Calculations on InCrVCl6 [P312] with HSE06 yield a sizes of the largest moments within atomic spheres (Cr) of 2.82 μB and a sizes of the largest moments within atomic spheres (V) of 2.48 μB.

Calculations on CeVSbO6 [P-31c] with HSE06 yield a sizes of the largest moments within atomic spheres (V) of 1.48 μB and a sizes of the largest moments within atomic spheres (Ce) of 0.12 μB.